1. tungsten gallium aluminum germanide (W3GaAl3Ge2) (C2), In_Al (next to 3 Ga, 2 Ge and 5 W), 1 in 9: HSE average DOS within approximately ±0.4 eV of the Fermi level 0.238 states/eV per atom
2. wolframite-type MgMoO4 (P2/c), Pb substituting for Mo, 1 in 4: r²SCAN lattice parameter a 4.719 Å, b lattice parameter 5.790 Å, cell parameter along the c axis 5.021 Å, ⟨d⟩ from the doped site to its 4 NNs 2.124 Å, change in average atomic volume 5.029 %
3. InGa2N2As (Imm2), (010) facet, 5.4 Å film: vdW-DF3-opt2 E_vac − E_F 4.42 eV
4. Ta-W-Zn compound Ta5W4Zn, slab cut parallel to the (101) plane, about 13 Å thick ({510} on the underlying cubic axes), with Nb for the outermost Ta: HSE theoretical bandgap energy 0.00 eV
5. Pt2SSe3 (Cm): DFT-LDA average DOS within approximately ±0.4 eV of the Fermi level 0.212 states/eV per atom
6. yttrium copper nickel germanide (Y2CuNi3Ge4) (P-4m2): r²SCAN lattice parameter a 4.063 Å, cell parameter along the c axis 9.662 Å
7. Pd-In-Ga compound Pd2InGa (P4/mmm), Cd_In, 1 in 8: r²SCAN lattice parameter a 3.073 Å, cell parameter along the c axis 6.758 Å, ⟨d⟩ from the doped site to its 14 NNs 3.011 Å, change in average atomic volume -0.279 %
8. Ti-Fe-Co-Ir compound Ti3FeCoIr (I4/mmm): GGA-PBEsol E_form -0.59 eV atom⁻¹